BaGe2Te3 (P-3m1, no. 164) / rVV10+SOC / ΔH_f -0.6 eV atom⁻¹